Calculated properties

Crystal & Symmetry & Functional & Volume [Å³ per atom] \\
\hline
SrCa$_2$Cl$_6$ & No. 162 & r2SCAN+rVV10 & 29 \\
Sr$_2$CoH$_6$I & No. 160 & r2SCAN+rVV10 & 15 \\
CsAu$_3$ & No. 148 & DFT-r2SCAN & 33 \\
SnBrCl & Pnma & rev-vdW-DF2 & 28 \\